Relaxed structures from a DFT study of a Si vacancy near the interface of SiO2 on Si0.5Ge0.5(001) strained to Si

They can include metastable forms and reference structures, such as a clean host or a free molecule. Learned potentials proposed many of the starting structures, and made any amorphous part.

A periodic cell (Ge44H6O69Si88), relaxed in r2SCAN:
207
Lattice="10.8886 0 0 0 10.8886 0 0.5626 0.159 30.5215" pbc="T T T"
O 2.87 8.16 0.149
O 8.379 2.673 0.258
Si 4.389 4.155 0.615
Si 1.698 7.085 0.6
Si 3.941 9.319 0.646
Si 1.32 1.229 0.704
Si 7.28 1.547 0.761
Si 7.503 7.348 0.769
Si 9.141 9.105 0.752
Si 9.447 3.782 0.862
Si 2.803 5.396 1.878
Ge 5.715 2.81 2.041
Si 8.313 5.499 2.013
Ge 0.141 8.236 1.971
Ge 5.626 8.227 1.96
Si 2.812 10.881 2.015
Si 8.277 10.825 2.119
Ge 0.105 2.618 2.184
Ge 4.206 6.766 3.321
Ge 4.22 1.4 3.365
Si 1.533 4.081 3.4
Ge 9.713 6.803 3.44
Si 1.489 9.559 3.443
Si 7.014 4.163 3.481
Si 6.884 9.558 3.495
Ge 9.614 1.265 3.572
Si 2.893 2.775 4.803
Ge 5.559 5.442 4.85
Si 2.879 8.183 4.756
Si 8.313 8.206 4.813
Si 8.32 2.772 4.867
Ge 0.175 5.404 4.856
Ge 0.145 10.815 4.946
Ge 5.538 10.91 4.876
Ge 1.551 1.393 6.237
Ge 1.569 6.825 6.226
Ge 6.979 6.837 6.238
Si 4.165 9.523 6.226
Ge 6.965 1.402 6.263
Si 4.197 4.095 6.257
Si 9.666 4.082 6.265
Si 9.617 9.497 6.3
Si 8.308 5.423 7.637
Si 2.853 10.867 7.637
Ge 0.168 2.766 7.676
Ge 5.591 2.783 7.676
Si 2.869 5.438 7.661
Ge 0.162 8.182 7.667
Ge 5.584 8.231 7.651
Si 8.295 10.886 7.671
Ge 4.18 1.376 9.037
Ge 9.646 1.383 9.083
Si 1.55 4.098 9.08
Si 6.991 4.109 9.076
Ge 4.204 6.827 9.073
Ge 9.656 6.782 9.054
Si 1.538 9.545 9.065
Si 6.95 9.568 9.078
Si 8.308 8.19 10.417
Si 2.895 2.768 10.482
Si 8.322 2.79 10.506
Ge 5.593 5.425 10.475
Ge 11.042 5.403 10.489
Si 2.875 8.229 10.491
Ge 5.549 10.916 10.48
Ge 11.061 10.887 10.472
Si 9.649 9.521 11.791
Ge 1.576 1.385 11.9
Ge 6.909 1.44 11.894
Si 4.231 4.089 11.906
Si 9.673 4.106 11.94
Ge 1.562 6.789 11.881
Ge 6.992 6.815 11.857
Si 4.187 9.596 11.912
Si 8.233 10.803 13.14
Ge 10.949 8.132 13.218
Ge 5.638 8.257 13.244
Ge 11.082 2.757 13.325
Si 2.933 5.438 13.315
Si 8.33 5.485 13.33
Ge 5.59 2.833 13.429
Si 2.873 10.912 13.388
Ge 9.545 1.28 14.504
Si 1.452 9.438 14.59
Si 7.194 9.364 14.649
Si 1.576 4.137 14.728
Ge 4.317 6.862 14.683
Si 6.996 4.244 14.815
Ge 9.399 7.08 14.772
Ge 4.254 1.377 14.878
Si 10.89 10.753 15.841
Si 8.373 2.722 15.987
Si 2.845 8.212 15.992
Ge 11.021 5.563 16.099
Ge 5.82 10.74 16.171
Si 3.081 3.031 16.339
Ge 5.919 5.878 16.264
O 1.048 1.012 16.434
Si 10.06 3.717 17.286
Si 4.261 4.738 17.446
Si 1.8 6.675 17.411
Si 4.12 9.561 17.385
Si 7.321 1.245 17.451
Si 0.781 2.057 17.635
Ge 7.313 7.468 17.733
O 2.3 2.596 17.807
O 2.998 5.686 17.939
Si 9.904 10.432 17.988
H 3.259 10.612 18.014
O 8.464 0.24 18.13
O 6.7 2.138 18.661
H 9.635 3.997 18.671
O 1.089 7.351 18.717
O 10.974 0.905 18.835
O 4.961 4.133 18.789
Si 5.494 8.468 18.914
O 10.053 9.158 18.956
Si 6.311 3.516 19.426
O 7.551 4.56 19.462
O 9.609 6.512 19.582
Si 10.659 7.732 19.556
Si 7.974 6.153 19.699
O 5.992 9.816 19.771
O 4.767 7.513 20.058
Si 10.919 1.162 20.535
O 0.805 2.554 20.726
O 5.91 3.097 20.923
O 9.37 1.181 21.004
O 11.135 8.127 21.055
O 0.752 10.769 21.202
O 4.69 0.766 21.304
O 7.775 6.351 21.334
Si 5.672 10.371 21.253
O 3.301 2.951 21.451
Si 4.755 2.325 21.735
Si 4.567 7.645 21.655
Si 1.777 3.315 21.819
O 1.591 4.938 21.753
O 7.076 10.869 21.878
O 3.029 7.255 21.983
Si 11.005 9.457 21.955
O 4.956 9.17 22.088
Si 8.618 0.268 22.155
O 9.43 9.758 22.196
O 5.488 6.625 22.503
Si 2.284 6.038 22.74
Si 7 6.102 22.727
O 1.295 2.701 23.237
O 6.993 4.536 23.18
O 5.194 2.514 23.283
O 0.851 9.218 23.364
O 8.741 1.03 23.562
O 3.384 5.191 23.573
O 1.244 6.651 23.812
O 7.628 6.96 23.954
H 1.655 3.044 24.061
Si 6.179 3.495 24.123
Si 0.648 8.016 24.44
O 9.979 7.769 24.687
Si 8.081 1.223 25.023
O 7.165 2.556 24.998
Si 3.862 5.12 25.108
O 5.284 4.368 25.15
Si 8.578 7.221 25.231
O 7.214 10.787 25.414
O 2.7 4.23 25.801
O 4.009 6.594 25.753
O 1.336 8.438 25.824
O 9.309 1.452 26.047
O 8.783 5.822 26.039
O 7.985 8.365 26.224
O 5.456 8.82 26.174
H 2.723 10.52 26.234
Si 6.893 9.548 26.423
O 0.766 2.671 26.641
Si 4.546 7.654 26.861
Si 2.111 9.367 26.904
Si 2.035 3.563 27.105
Si 10.169 2.235 27.161
O 9.395 3.62 27.522
Si 9.001 5.2 27.519
O 3.275 8.406 27.534
O 3.139 2.625 27.818
O 5.325 4.141 27.904
O 6.909 10.177 27.922
O 5.413 6.816 27.952
O 1.079 9.918 28.028
O 1.621 4.756 28.103
O 10.203 6.048 28.232
O 5.383 1.448 28.257
O 7.62 5.367 28.335
O 10.38 1.181 28.38
Si 4.584 2.828 28.512
Si 6.03 5.451 28.572
Si 6.169 0.237 29.004
Si 0.603 5.536 29.079
Si 11.041 10.747 29.067
O 9.922 9.749 29.695
O 1.439 6.728 29.785
O 5.118 10.22 29.841
H 7.759 7.273 29.862
O 7.263 0.931 29.965
O 4.429 3.146 30.096
H 2.446 2.306 30.238
O 10.934 4.483 30.158
O 5.738 5.407 30.175
O 1.006 0.304 30.361

A periodic cell (Ge44H6O69Si88), relaxed in r2SCAN:
207
Lattice="10.8886 0 0 0 10.8886 0 0.5626 0.159 30.5215" pbc="T T T"
O 2.865 8.162 0.12
O 8.38 2.671 0.245
Si 4.407 4.138 0.634
Si 1.693 7.09 0.575
Si 3.936 9.324 0.607
Si 1.315 1.248 0.703
Si 7.501 7.348 0.739
Si 9.141 9.101 0.726
Si 7.289 1.545 0.763
Si 9.444 3.787 0.834
Si 2.8 5.392 1.849
Ge 0.139 8.232 1.948
Ge 5.621 8.228 1.918
Ge 5.726 2.795 2.05
Si 8.306 5.496 1.982
Si 2.809 10.876 1.987
Si 8.287 10.816 2.101
Ge 0.106 2.639 2.168
Ge 4.218 1.38 3.341
Ge 4.207 6.761 3.283
Si 1.536 4.085 3.377
Ge 9.713 6.789 3.406
Si 1.489 9.549 3.414
Ge 9.625 1.258 3.543
Si 7.023 4.158 3.465
Si 6.882 9.548 3.458
Si 2.874 8.166 4.72
Si 2.888 2.759 4.763
Si 8.321 2.754 4.838
Ge 0.169 5.392 4.825
Ge 5.554 5.432 4.816
Si 8.306 8.186 4.768
Ge 5.531 10.887 4.843
Ge 0.143 10.799 4.916
Ge 1.553 1.376 6.194
Ge 6.959 1.378 6.222
Si 4.191 4.073 6.212
Si 9.668 4.06 6.228
Ge 1.564 6.805 6.188
Ge 6.979 6.821 6.197
Si 4.159 9.5 6.188
Si 9.605 9.471 6.254
Ge 0.163 2.734 7.63
Ge 5.578 2.755 7.628
Si 2.859 5.406 7.613
Si 8.303 5.398 7.588
Ge 0.144 8.15 7.62
Ge 5.577 8.206 7.604
Si 2.843 10.844 7.591
Si 8.277 10.849 7.623
Ge 4.173 1.343 8.99
Ge 9.637 1.338 9.015
Si 1.542 4.062 9.031
Si 6.982 4.082 9.012
Ge 9.649 6.743 9.014
Ge 4.201 6.794 9.01
Si 1.516 9.518 9.001
Si 6.935 9.533 9.041
Si 2.876 2.723 10.431
Si 8.309 2.745 10.417
Ge 5.588 5.396 10.412
Ge 11.033 5.353 10.446
Si 8.291 8.143 10.373
Si 2.857 8.193 10.403
Ge 11.028 10.834 10.416
Ge 5.528 10.879 10.441
Si 9.624 9.467 11.749
Ge 1.544 1.327 11.83
Ge 6.918 1.407 11.82
Si 4.223 4.057 11.826
Ge 1.558 6.765 11.801
Ge 6.981 6.766 11.818
Si 4.139 9.547 11.842
Si 9.654 4.026 11.864
Si 8.229 10.782 13.09
Si 2.932 5.415 13.222
Ge 10.953 8.086 13.158
Ge 5.599 8.224 13.17
Ge 11.035 2.664 13.268
Ge 5.588 2.802 13.332
Si 8.329 5.396 13.258
Si 2.798 10.83 13.323
Ge 9.564 1.167 14.519
Si 1.545 4.102 14.569
Ge 4.291 6.843 14.623
Si 1.364 9.41 14.602
Si 7.077 9.404 14.566
Ge 4.21 1.335 14.699
Ge 9.464 6.929 14.679
Si 7.01 4.158 14.757
Si 2.779 8.133 15.949
Si 10.573 10.396 15.923
Si 8.326 2.595 15.953
Ge 11.021 5.427 16.037
Si 3.029 2.961 16.093
Ge 5.682 10.763 16.087
Ge 5.933 5.845 16.176
O 0.519 0.383 17.031
Si 10.059 3.553 17.168
Si 4.252 4.613 17.31
Si 4.011 9.547 17.309
Si 7.275 1.092 17.429
O 2.226 2.304 17.382
Si 1.789 6.545 17.362
Si 8.959 9.322 17.488
Si 0.693 1.845 17.698
Ge 7.203 7.455 17.818
O 3.006 5.55 17.852
O 8.27 10.766 17.95
H 3.145 10.575 17.951
H 9.623 3.93 18.527
O 4.961 3.893 18.584
O 6.8 1.99 18.714
O 1.116 7.174 18.705
O 9.912 8.832 18.742
Si 5.383 8.573 18.904
O 0.456 1.578 19.258
Si 6.29 3.393 19.356
O 7.465 4.524 19.354
O 9.659 6.277 19.517
Si 10.645 7.575 19.476
Si 8.037 6.036 19.657
O 5.878 9.906 19.749
O 4.78 7.526 20.028
Si 10.919 1.281 20.763
O 5.815 3.12 20.863
O 9.306 1.149 20.998
O 11.072 8.081 20.951
O 0.676 10.741 21.209
O 4.63 0.805 21.349
O 7.788 6.313 21.253
Si 5.606 10.417 21.265
O 3.222 2.969 21.535
O 0.574 2.538 21.589
Si 4.572 7.652 21.637
Si 4.696 2.37 21.755
Si 10.925 9.405 21.87
O 7.019 10.867 21.888
O 3.055 7.212 21.98
Si 8.585 0.209 22.117
O 1.565 4.927 22.069
O 4.899 9.188 22.061
O 9.337 9.662 22.107
Si 1.805 3.315 22.26
O 5.555 6.681 22.465
Si 7.051 6.12 22.683
Si 2.365 6.066 22.889
O 7.03 4.561 23.14
O 5.215 2.578 23.278
O 0.775 9.165 23.28
O 8.78 0.907 23.555
O 3.541 5.26 23.66
O 1.762 2.797 23.782
O 7.736 6.981 23.875
O 1.431 6.737 24.014
Si 6.247 3.515 24.106
H 2.241 3.263 24.474
Si 0.694 8.093 24.482
O 10.058 7.729 24.789
O 7.254 2.554 24.923
Si 8.137 1.201 24.997
O 5.418 4.382 25.198
Si 3.997 5.138 25.194
Si 8.609 7.219 25.216
O 7.225 10.811 25.444
O 1.372 8.702 25.797
O 2.832 4.231 25.876
O 4.105 6.598 25.854
O 9.372 1.45 26.011
O 8.728 5.808 26.02
O 7.984 8.366 26.186
O 5.467 8.859 26.237
Si 6.921 9.563 26.437
H 2.88 10.643 26.403
O 0.8 2.708 26.686
Si 4.58 7.692 26.946
Si 2.181 9.479 26.957
Si 10.193 2.246 27.144
Si 2.081 3.574 27.148
O 9.381 3.613 27.491
Si 8.992 5.191 27.493
O 3.273 8.421 27.567
O 3.157 2.611 27.868
O 5.306 4.184 27.934
O 6.964 10.178 27.942
O 1.673 4.786 28.122
O 5.444 6.87 28.056
O 1.137 9.985 28.089
O 5.438 1.474 28.237
O 10.216 6.038 28.173
O 7.632 5.362 28.346
O 10.37 1.199 28.376
Si 4.614 2.833 28.527
Si 6.049 5.471 28.613
Si 6.189 0.244 28.993
Si 0.602 5.548 29.055
Si 11.031 10.779 29.083
O 9.919 9.748 29.671
O 1.405 6.753 29.774
H 7.768 7.279 29.83
O 5.104 10.232 29.8
O 7.263 0.92 29.983
O 4.47 3.119 30.117
O 10.919 4.489 30.121
H 2.449 2.292 30.211
O 5.78 5.39 30.218
O 0.928 0.345 30.416

A periodic cell (Ge44H6O69Si88, charge +1, net moment 1 μB), relaxed in r2SCAN:
207
Lattice="10.8886 0 0 0 10.8886 0 0.5626 0.159 30.5215" pbc="T T T"
O 2.86 8.142 0.144
O 8.37 2.654 0.259
Si 4.398 4.136 0.638
Si 1.687 7.067 0.587
Si 3.929 9.306 0.625
Si 1.314 1.216 0.71
Si 9.132 9.096 0.742
Si 7.277 1.529 0.767
Si 9.448 3.766 0.831
Si 7.497 7.333 0.759
Si 2.795 5.379 1.876
Ge 5.616 8.211 1.944
Si 8.309 5.477 1.995
Ge 0.131 8.217 1.962
Si 2.801 10.855 2.013
Ge 5.714 2.783 2.057
Si 8.273 10.806 2.126
Ge 0.097 2.61 2.177
Ge 4.2 6.747 3.312
Ge 4.21 1.368 3.359
Si 1.526 4.061 3.393
Ge 9.707 6.775 3.426
Si 1.479 9.528 3.439
Si 7.016 4.141 3.476
Si 6.871 9.535 3.486
Ge 9.615 1.247 3.568
Si 2.879 2.743 4.791
Ge 0.162 5.373 4.85
Ge 5.55 5.414 4.841
Si 2.867 8.15 4.755
Si 8.3 8.173 4.797
Si 8.309 2.742 4.866
Ge 0.134 10.785 4.945
Ge 5.516 10.877 4.873
Ge 1.551 1.357 6.231
Si 4.184 4.058 6.24
Ge 1.557 6.784 6.221
Ge 6.967 6.81 6.226
Si 4.146 9.49 6.225
Ge 6.944 1.368 6.252
Si 9.655 4.049 6.259
Si 9.594 9.461 6.288
Si 8.296 5.395 7.625
Ge 5.565 8.194 7.643
Si 2.836 10.829 7.648
Ge 0.148 2.715 7.663
Ge 5.568 2.745 7.671
Si 2.857 5.388 7.655
Ge 0.145 8.144 7.652
Si 8.249 10.831 7.661
Ge 4.187 1.323 9.049
Ge 9.617 1.314 9.043
Ge 9.636 6.75 9.046
Si 1.534 4.037 9.063
Si 6.966 4.089 9.052
Ge 4.192 6.787 9.055
Si 1.502 9.505 9.059
Si 6.914 9.518 9.097
Si 8.302 2.737 10.437
Si 8.282 8.14 10.431
Si 2.861 2.689 10.47
Ge 5.591 5.415 10.476
Ge 11.04 5.369 10.464
Si 2.854 8.186 10.462
Ge 5.512 10.84 10.539
Ge 10.972 10.8 10.471
Si 4.2 4.054 11.835
Ge 1.523 1.262 11.854
Ge 6.94 1.418 11.875
Si 9.624 4.055 11.852
Ge 1.534 6.777 11.851
Ge 6.994 6.788 11.904
Si 9.604 9.425 11.859
Si 4.106 9.51 11.96
Ge 11.106 2.744 13.223
Si 2.923 5.415 13.241
Si 8.225 10.767 13.216
Ge 5.544 2.787 13.331
Si 8.341 5.384 13.311
Ge 10.908 8.014 13.281
Ge 5.608 8.225 13.292
Si 2.663 10.743 13.425
Ge 9.44 1.492 14.376
Ge 4.054 1.373 14.611
Si 1.554 4.127 14.615
Si 6.966 4.146 14.727
Ge 4.279 6.793 14.662
Ge 9.51 6.787 14.843
Si 1.266 9.27 14.828
Si 6.854 9.646 14.753
Si 8.255 2.65 16.027
Ge 5.354 0.085 16.141
Si 2.893 2.824 16.055
Ge 11.066 5.349 16.12
Si 2.791 7.996 16.059
Ge 5.842 5.716 16.184
Si 8.204 9.178 16.63
Si 10.536 9.609 16.651
O 10.724 0.359 16.758
O 1.983 1.93 17.112
Si 10.022 3.545 17.246
Si 4.256 4.353 17.302
Si 7.135 1.08 17.389
Si 3.864 9.564 17.383
Si 1.888 6.34 17.482
Si 0.44 1.649 17.569
O 7.953 10.561 17.609
Ge 6.999 7.366 17.788
O 3.073 5.305 17.918
H 2.85 10.44 18.039
O 10.799 8.82 18.085
O 5.089 3.667 18.512
H 9.678 3.921 18.632
O 7.015 1.939 18.783
O 1.292 6.812 18.915
Si 5.301 8.615 18.927
O 0.36 1.199 19.105
O 7.54 4.569 19.289
O 9.602 6.609 19.306
Si 10.855 7.665 19.256
Si 6.44 3.358 19.353
Si 8.053 6.118 19.594
O 5.887 9.934 19.727
O 4.732 7.593 20.078
Si 10.974 1.335 20.681
O 11.077 8.359 20.684
O 5.958 3.156 20.865
O 9.38 1.298 21.04
O 0.74 2.724 21.139
O 7.855 6.316 21.205
Si 5.654 10.495 21.238
O 4.664 0.878 21.292
O 3.346 3.111 21.44
O 0.748 10.904 21.358
Si 4.778 2.439 21.715
Si 4.622 7.741 21.698
Si 10.948 9.507 21.811
O 7.068 11 21.804
O 1.651 5.057 21.94
Si 1.869 3.437 22.04
O 9.358 9.758 22.031
Si 8.626 0.314 22.102
O 3.112 7.346 22.107
O 4.995 9.276 22.086
O 5.637 6.747 22.457
Si 7.124 6.15 22.657
Si 2.404 6.124 22.893
O 7.062 4.602 23.143
O 0.753 9.074 23.184
O 5.25 2.619 23.253
O 1.65 2.838 23.521
O 8.785 0.926 23.579
O 3.556 5.269 23.642
O 7.859 7.002 23.825
O 1.414 6.707 24.023
Si 6.271 3.551 24.103
H 2.103 3.221 24.28
Si 0.72 8.099 24.463
O 7.26 2.578 24.926
O 10.107 7.78 24.9
Si 8.114 1.206 25.012
O 5.422 4.4 25.193
Si 3.981 5.117 25.186
Si 8.641 7.241 25.225
O 7.18 10.823 25.435
O 1.483 8.794 25.686
O 2.815 4.173 25.818
O 4.057 6.567 25.876
O 8.731 5.826 26.028
O 9.333 1.427 26.051
O 7.951 8.376 26.162
O 5.433 8.841 26.225
Si 6.88 9.564 26.422
H 2.918 10.697 26.515
O 0.783 2.679 26.65
Si 4.549 7.676 26.947
Si 2.192 9.501 26.952
Si 2.06 3.556 27.109
Si 10.181 2.238 27.152
O 9.388 3.619 27.492
Si 8.982 5.194 27.499
O 3.248 8.412 27.575
O 3.128 2.616 27.874
O 5.281 4.178 27.938
O 6.923 10.173 27.932
O 1.073 9.941 28.044
O 1.633 4.783 28.063
O 5.424 6.864 28.058
O 10.19 6.04 28.211
O 5.406 1.468 28.262
O 7.612 5.351 28.34
O 10.379 1.206 28.397
Si 4.584 2.832 28.534
Si 6.03 5.465 28.61
Si 6.167 0.234 29
Si 0.595 5.525 29.049
Si 11.026 10.763 29.073
O 9.906 9.755 29.694
O 1.417 6.709 29.787
O 5.096 10.219 29.824
H 7.758 7.26 29.852
O 7.252 0.901 29.99
O 4.444 3.124 30.126
O 10.932 4.452 30.119
H 2.455 2.284 30.247
O 5.769 5.385 30.221
O 0.973 0.301 30.39

A periodic cell (Ge44H6O69Si88, charge +1, net moment 1 μB), relaxed in r2SCAN:
207
Lattice="10.8886 0 0 0 10.8886 0 0.5626 0.159 30.5215" pbc="T T T"
O 2.874 8.162 0.149
O 8.385 2.676 0.26
Si 4.394 4.159 0.614
Si 1.7 7.089 0.596
Si 3.944 9.321 0.643
Si 1.325 1.232 0.704
Si 9.143 9.11 0.75
Si 7.284 1.551 0.761
Si 7.506 7.351 0.767
Si 9.453 3.786 0.857
Si 2.807 5.399 1.877
Ge 5.722 2.816 2.04
Si 8.319 5.503 2.011
Ge 0.144 8.24 1.969
Ge 5.63 8.23 1.958
Si 2.818 10.884 2.014
Si 8.28 10.828 2.12
Ge 0.112 2.623 2.182
Ge 4.212 6.768 3.318
Ge 4.228 1.402 3.362
Si 1.54 4.082 3.399
Ge 9.721 6.804 3.438
Si 1.496 9.559 3.439
Si 7.022 4.166 3.479
Si 6.89 9.559 3.495
Ge 9.622 1.268 3.569
Si 2.9 2.776 4.801
Ge 5.566 5.444 4.846
Si 2.886 8.184 4.753
Si 8.321 8.205 4.813
Si 8.327 2.774 4.865
Ge 0.182 5.405 4.855
Ge 0.151 10.816 4.941
Ge 5.543 10.911 4.874
Ge 1.559 1.391 6.233
Ge 1.577 6.824 6.223
Ge 6.986 6.835 6.236
Si 4.17 9.524 6.224
Ge 6.974 1.402 6.259
Si 4.206 4.096 6.253
Si 9.674 4.082 6.263
Si 9.626 9.498 6.297
Si 8.316 5.421 7.636
Ge 5.59 8.23 7.646
Si 2.857 10.866 7.638
Ge 0.175 2.763 7.673
Ge 5.602 2.784 7.673
Si 2.88 5.437 7.658
Ge 0.172 8.182 7.663
Si 8.302 10.886 7.668
Ge 4.188 1.378 9.03
Ge 9.665 6.783 9.048
Ge 9.654 1.379 9.08
Si 1.561 4.095 9.072
Si 7 4.107 9.076
Ge 4.214 6.828 9.072
Si 1.543 9.543 9.067
Si 6.958 9.565 9.072
Si 8.316 8.189 10.415
Si 2.903 2.765 10.478
Si 8.332 2.785 10.506
Ge 5.607 5.43 10.476
Ge 11.052 5.401 10.479
Si 2.882 8.226 10.493
Ge 5.557 10.913 10.472
Ge 11.061 10.878 10.477
Si 9.647 9.512 11.802
Ge 1.583 1.379 11.89
Ge 6.918 1.43 11.886
Si 4.241 4.092 11.896
Si 9.69 4.102 11.929
Ge 1.564 6.784 11.876
Ge 7.012 6.815 11.863
Si 4.196 9.6 11.906
Ge 10.95 8.12 13.226
Ge 5.657 8.268 13.241
Si 8.239 10.803 13.157
Ge 11.095 2.753 13.318
Si 2.936 5.429 13.307
Si 8.363 5.486 13.327
Ge 5.595 2.825 13.412
Si 2.876 10.91 13.383
Ge 9.564 1.282 14.504
Si 1.453 9.437 14.583
Si 1.597 4.118 14.723
Ge 4.305 6.883 14.655
Si 7.141 9.418 14.672
Si 7.037 4.207 14.779
Ge 9.462 7.022 14.806
Ge 4.244 1.394 14.864
Si 10.906 10.759 15.838
Si 8.391 2.71 15.998
Si 2.832 8.204 15.988
Ge 11.061 5.524 16.108
Ge 5.88 5.802 16.18
Ge 5.787 10.79 16.173
Si 3.082 3.021 16.34
O 1.07 1.013 16.439
Si 10.077 3.703 17.297
Si 1.813 6.662 17.419
Si 4.052 9.626 17.351
Si 7.322 1.24 17.456
Si 4.256 4.716 17.465
Si 0.793 2.049 17.645
O 2.311 2.594 17.818
Ge 7.025 7.267 17.849
O 3.026 5.695 17.96
Si 9.92 10.447 17.977
H 3.18 10.659 17.986
O 8.454 0.208 18.11
O 6.71 2.115 18.682
H 9.662 3.991 18.683
O 1.097 7.343 18.721
O 10.967 0.891 18.835
O 4.999 4.141 18.794
Si 5.362 8.578 18.929
O 10.027 9.127 18.89
Si 6.319 3.483 19.452
O 7.578 4.515 19.497
O 9.597 6.509 19.508
Si 10.655 7.734 19.53
Si 8.013 6.085 19.735
O 5.944 9.87 19.779
O 4.729 7.553 20.049
Si 10.914 1.156 20.543
O 0.808 2.546 20.718
O 5.9 3.078 20.94
O 9.365 1.18 21.004
O 11.087 8.123 21.036
O 0.743 10.752 21.19
O 7.803 6.353 21.336
Si 5.657 10.388 21.291
O 4.665 0.768 21.364
O 3.292 2.96 21.466
Si 4.554 7.645 21.662
Si 4.739 2.332 21.775
Si 1.763 3.311 21.831
O 1.578 4.934 21.769
O 7.075 10.87 21.879
O 3.021 7.247 21.985
Si 10.99 9.448 21.957
O 4.959 9.162 22.1
Si 8.615 0.277 22.168
O 9.421 9.764 22.206
O 5.498 6.608 22.452
Si 7.006 6.1 22.733
Si 2.282 6.029 22.757
O 1.266 2.679 23.232
O 7.005 4.534 23.169
O 5.187 2.536 23.313
O 0.856 9.198 23.348
O 8.734 1.049 23.564
O 3.395 5.193 23.576
O 1.246 6.644 23.827
O 7.614 6.97 23.952
H 1.604 3.005 24.072
Si 6.19 3.512 24.141
Si 0.643 8.013 24.445
O 9.969 7.769 24.661
Si 8.084 1.233 25.035
O 7.174 2.571 25.01
Si 3.869 5.131 25.117
O 5.309 4.41 25.154
Si 8.574 7.229 25.23
O 7.211 10.797 25.412
O 3.998 6.611 25.75
O 2.719 4.224 25.803
O 1.317 8.447 25.828
O 9.318 1.454 26.049
O 8.783 5.83 26.032
O 7.987 8.377 26.216
O 5.458 8.826 26.173
H 2.711 10.527 26.219
Si 6.892 9.557 26.424
O 0.769 2.681 26.634
Si 4.542 7.665 26.862
Si 2.104 9.379 26.902
Si 2.04 3.568 27.108
Si 10.174 2.244 27.163
O 9.394 3.628 27.515
Si 8.999 5.207 27.515
O 3.27 8.42 27.53
O 3.135 2.626 27.828
O 5.318 4.146 27.903
O 6.913 10.184 27.922
O 5.404 6.82 27.951
O 1.078 9.931 28.028
O 1.623 4.768 28.094
O 10.201 6.054 28.228
O 5.386 1.454 28.256
O 7.615 5.377 28.324
O 10.386 1.196 28.386
Si 4.583 2.83 28.515
Si 6.026 5.456 28.569
Si 6.171 0.243 29.004
Si 0.604 5.543 29.074
Si 11.042 10.758 29.07
O 9.922 9.758 29.695
O 1.439 6.732 29.784
O 5.121 10.223 29.84
H 7.76 7.275 29.86
O 7.265 0.934 29.968
O 4.435 3.146 30.101
H 2.451 2.309 30.238
O 10.937 4.486 30.151
O 5.741 5.411 30.173
O 1.006 0.308 30.367
